We ran transition-state theory on HSE06-D3(BJ)//r²SCAN+rVV10 on the etch step (*N)2SiF2 + HCl(g) → (*N)SiClF2 + *NH (HCl breaking the Si-N back bond; once the site has reacted with 1 HF) on a-Si$_3$N$_4$ surface model with 4.3 NH$_2$ sites and 4.3 NH sites per nm² (at the Si that starts bonded to F at 1.59, F at 1.61, N at 1.73 and N at 1.75 Å, whose 1.73 Å bond breaks, 1.16 nm² cell) (remark: r2SCAN+rVV10 missed its lab check on barriers; a higher saddle may lie on the way; a proton is already shared or passed in the adsorbed state; its edge-sharing tetrahedra may be unusually reactive; one patch of a glass that a learned potential made; one site of one small amorphous model; the surface is metastable, as it has a lower form) and found that its common logarithm of the rate coefficient in s⁻¹ for crossing the barrier from the adsorbed state at 25 °C is -19.6, its common logarithm of the rate coefficient in s⁻¹ for crossing the barrier from the adsorbed state at 250 °C is -6.0 and its common logarithm of the rate coefficient in s⁻¹ for crossing the barrier from the adsorbed state at 600 °C is 1.3.

We ran r²SCAN on a Zn atom (bonded to 5 O; to 4 O without the defect; 2.46 Å from the defect) at interstitial H (charge -1; as a hydroxyl; nearest metals Zn at 2.5 Å, In at 2.6 Å, In at 2.8 Å, In at 2.9 Å and In at 3.3 Å) in amorphous oxide with a metal composition of In:Ga:Zn = 10:1:1 (remark: such values missed their lab check; a learned potential made the glass; it may ionize in a larger cell; metals trap two of the electrons, and in HSE06 such forms are almost never as stable as charge +1) and found that its ⁶⁷Zn NQCC (C_Q) is -24.0 MHz and its η$_Q$ is 0.59.

When polar orthorhombic (Pca21) Hf$_{0.5}$Zr$_{0.5}$O$_2$ with Ti on 12.5% of the cation sites ((001) film at 0% biaxial strain, one quasi-random Hf14Zr14Ti4O64 cell, lowest unconstrained path found for polarization reversal in 32 formula units) is calculated with HSE06 on r²SCAN+rVV10 geometries, the computed band gap (at the transition state) is 4.94 eV.

We ran r²SCAN on an O atom (bonded to 1 In, 1 Ga and 1 Zn; 3.26 Å from the defect) at interstitial H (charge +1; as a hydroxyl; nearest metals Ga at 2.3 Å, Zn at 2.4 Å, Zn at 2.5 Å, Zn at 2.7 Å and Ga at 2.9 Å) in amorphous oxide with a metal composition of In:Ga:Zn = 1:3:2 (remark: not checked against measurements; a learned potential made the glass; includes a lasting rearrangement of the glass; without the cell's charged background, about 0.2 eV higher per unit of positive charge; with the core hole its sign may differ) and found that its initial-state ΔBE(O 1s) vs. the O mean in the defect-free film is 0.10 eV and its O 1s binding energy shift in the initial-state approximation, relative to the same atom without the defect is 0.17 eV.

We ran rev-vdW-DF2 on adsorbed SiH$_3$CH$_3$ → adsorbed SiH$_2$CH$_3$ + adsorbed H on Co/Si-terminated CoSi(100) bearing 1.3 iPr-amd ligands per nm² (1.56 nm² cell, iPr-amd: N,N'-diisopropylacetamidinate) (remark: not checked against measurements; it may split as it lands) and found that its energy of reaction with all species adsorbed separately is -0.45 eV.

We ran HSE on the Ti-Mg pair (Ti$_{\mathrm{Hf}}$–Mg$_{\mathrm{Hf}}$) in o-HfO$_2$ (space group Pca2$_1$) (in its lowest form at each charge) (remark: not checked against measurements) and found that its relaxation volume in charge state -2 with the Fermi level at the valence band maximum is -0.7 Å^3, its relaxation volume for q = -2, E$_F$ at the CBM is -3.5 Å^3, its dΔE_f/dε for (001) in-plane biaxial strain (positive in tension), q = -2, ε$_F$ = 0 at the VBM is 41 meV/% and its strain coefficient of the formation energy for uniaxial stress along [100], tension positive, charge state q = -2, E$_F$ = VBM is 28 meV/%.

When Cr on Hf's site in HfZrO4 (space group Pc) (polar orthorhombic phase, Hf and Zr in alternate (001) planes, charge -2, spin 2, about C1 symmetry, nucleus: O with 2 Zr at 1.95 to 2.05 Å and 1 Cr at 2.28 Å, 2.28 Å from the atom with the most spin) is calculated with HSE, the p-projected spin magnetization within the atom's PAW sphere is 0.016 electrons.

When a 6-atom silver cluster adsorbed on the α-cristobalite SiO$_2$(101) surface bearing 2.4 trimethylsiloxy and 2.4 OH groups per nm² (unreacted with the surface) is calculated with HSE06+D3(BJ)//r²SCAN+rVV10 (remark: the same calculation in r2SCAN+rVV10 missed its lab check; may include a change of the surface itself; an atom lies within the surface; a lower flat form between the capping groups may have been missed; the flat form isn't level), the energy difference between heaped or upright and flat-lying structures (former minus latter) is -0.57 eV.

When Zr_Mo in the first atomic plane of stepped Mo(321) is calculated with BEEF-vdW on rescaled rev-vdW-DF2 geometries (remark: the same calculation in rev-vdW-DF2 missed its lab check on pure metals), the formation energy of substitutional Zr on the Mo site (referenced to the elemental solids) is -1.01 eV and the impurity segregation energy, E(this site) − E(same site type 4.0 Å deep) is -0.82 eV.

We ran harmonic transition-state theory on optB88-vdW//rev-vdW-DF2 on the step O$_3$* → O$_2$* + O* on p-cymene-precovered Ru(10$\bar{1}$5) (0.6 p-cymene/nm²) (1.69 nm² cell, cymene: p-cymene) (remark: the same calculation in rev-vdW-DF2 missed its lab check on clean surfaces' barriers; an adsorbed state may be short-lived; it may split as it lands; the search may have missed a lower arrangement of the layer; no saddle, as the path falls straight to the products; may be too fast, as any rise to the separated fragments isn't counted; a reactant or product has no intact minimum) and found that its log10 k$_b$ (s⁻¹ per site, unit coverages) at 300 °C is -18.5.

When Al(N,N'-diisopropylacetamidinate)(CH$_3$)* → Al(CH$_3$)* + N,N'-diisopropylacetamidinate* on Al-terminated Ni$_2$Al$_3$(10$\bar{1}$1) (iPr-amd: N,N'-diisopropylacetamidinate) is calculated with r²SCAN+rVV10//rev-vdW-DF2 (remark: this method puts whole depositions too far uphill), the energy of reaction with all species adsorbed separately is -0.08 eV.

We ran ωB97M-V/SMD//B3LYP-D4 on the second transition state in the aqueous oxidation of the Si-H bond of Si(OH)-H on an edge of a ten-atom cage cut from silicon and capped with H, as on a (100) face (a cluster model of silicon) by H2O2 with NH3 (3 further explicit waters, etchant at 1 mol/L, its parts already together, multistep oxidation; at this point: H-O forms, Si-H breaks, O-O breaks and H transfer) (remark: probably too high, as this functional overestimates saddles with a long O-O bond) and found that its Wiberg bond order between the central Si and the leaving H is 0.55, its IAO partial charge of the central Si is 0.92 e and its partial charge on the leaving hydrogen from intrinsic atomic orbital analysis is -0.15 e.

When an O atom (bonded to 2 In and 1 Ga; 2.78 Å from the defect) at an O vacancy (charge 0; the missing O was bonded to 1 In and 2 Ga; nearest metals In at 1.3 Å, Ga at 1.6 Å, In at 3.5 Å, Ga at 3.5 Å and Ga at 3.5 Å) in amorphous indium gallium oxide with an atomic In:Ga ratio of 1:1 is calculated with r²SCAN (remark: such values missed their lab check; a learned potential made the glass; includes a lasting rearrangement of the glass), the NQCC C_Q for ¹⁷O is 5.27 MHz and the η$_Q$ is 0.22.

When the aqueous cleavage of the In-N bond of InCl2(H2O)-NHIn(OH)2(H2O) (a cluster model of InN) by HF with H3O⁺ (3 further explicit waters, etchant at 1 mol/L, its parts already together, a path on which the metal first binds the new group) is calculated with ωB97M-V/SMD//B3LYP-D4 (remark: this method missed its lab check; the metal has fewer neighbors than in many solids, so may react far more easily than its film; the metal may hold too few waters; ωB97M-V's barriers on metals are below measured ones; forms with a further bridge, which can be much lower, were left out), the Gibbs free energy barrier at 25 °C (largest rise from the reactants or any preceding minimum) is 63.6 kJ/mol and the log10 of the per-bond transition state theory rate in s⁻¹ at 25 °C with 1 M preformed etchant complex is 1.7.

When an Au atom occupying a C lattice site (Au$_{\mathrm{C}}$) in Al1 C1 V2 (space group P6$_3$/mmc) is calculated with RPBE on r²SCAN geometries (remark: not checked against measurements), the Au impurity formation energy, referenced to bulk Au and diamond is 6.84 eV.

When a Ca atom occupying a Si lattice site (Ca$_{\mathrm{Si}}$) in Si2 Ti1 (space group Cmcm) (the lowest of the inequivalent sites) is calculated with PBEsol on r²SCAN geometries (remark: not checked against measurements), the defect formation energy of dissolved Ca, chemical potentials fixed by bulk Ca and bulk Si is 2.75 eV.

When a C atom (bonded to H and 2 C; one of 3 alike) of intact adsorbed pyridine on clean anatase TiO$_2$(101) (coverage 0.86 per nm²) is calculated with r²SCAN+rVV10, the C–H bond length is 1.08 angstrom, the d$_{min}$(C–C) is 1.38 angstrom, the longest C-C bond distance is 1.39 angstrom and the Δz above the uppermost heavy atom of the adsorbate-free surface is 3.5 angstrom.

When a single Ti adatom on bare CoSi2(111), ending in a Si-Co-Si trilayer is calculated with rev-vdW-DF2 (remark: the same calculation in r2SCAN+rVV10 missed its lab check on barriers), the surface migration energy by the hopping mechanism, easiest direction is 1.537 eV.

We ran r²SCAN on a P interstitial (P$_{\mathrm{i}}$) in cubic BAs (charge +1) and found that its P self-force constant along the softest principal axis is 11.3 eV/Å², its intermediate principal value of the onsite force-constant tensor Φ$_{ii}$ of the phosphorus atom is 19.7 eV/Å² and its on-site spring constant k$_{max}$ of phosphorus in the direction of greatest stiffness is 28.5 eV/Å².

We ran rev-vdW-DF2 on r²SCAN+rVV10 geometries on one He atom in silicon-rich hydrogenated amorphous silicon nitride (SiN:H) with 13% H (modelled as Si52N56H16) (at one cell's lowest site, centred 2.48 Å from the nearest atom of the undisturbed glass, closest contact He to H 2.51 Å) (remark: not checked against measurements; the glass is a bond-switching model) and found that its solution energy (relative to the free gas, negative if bound) is -0.03 eV.

We ran HSE on a Be atom occupying a Zn lattice site (Be$_{\mathrm{Zn}}$) in Se1 Zn1 (with the pure elements as reservoirs) (remark: not checked against measurements) and found that its defect formation energy with E$_F$ halfway between the VBM and CBM is 0.01 eV, its preferred defect charge q with the electron chemical potential at mid-gap is 0.00 e and its defect formation energy at the valence band maximum (q = 0) is 0.01 eV.

We ran r²SCAN+rVV10//rev-vdW-DF2 on the reaction Cu(dmap)2* + H* → Cu(dmap)* + Hdmap* on Al/Cu-terminated θ-CuAl2(101) (Hdmap: 1-dimethylamino-2-propanol, dmap: 1-dimethylamino-2-propoxide) (remark: the same calculation in rev-vdW-DF2 missed its lab check; a bond is so stretched that an adsorbate may be little more than its pieces; the barrier may be far too high, as the path may not begin at the reactant's lowest pose; only an estimate, as no saddle converged) and found that its E$_a$ relative to separately adsorbed reactants is 0.79 eV.

When an O vacancy with Mg in place of Hf beside it near the interface of amorphous HfO2 on amorphous SiO2 (1.2 Å into the amorphous HfO2 from interface 1) is calculated with HISS (remark: one site in one model; a metastable level in HSE06; the glass itself may hold the carrier; a nearby site is lower; a lower state of another sort isn't counted; the same calculation in HSE06 missed its lab check), the trap energy E$_T$ − E$_V$ for the 0/-1 transition, with respect to the a-HfO$_2$ valence band is 5.90 eV.

We ran GGA-PBEsol on solute Co at the coherent Ir(111)/Ru(0001) heterointerface (one solute atom per 0.77 nm², matched at 1:1 surface cells, rotated by 0°, Ru strained by 0.5% and 0.5%) (remark: the same calculation in r2SCAN missed its lab check; an idealized interface, with no sites tried inside the Ru; the conductor would break within itself first) and found that its change in ideal work of separation per segregant atom, Rice-Wang thermodynamic model, segregant on the Ir fracture surface (negative if embrittling) is -0.18 eV.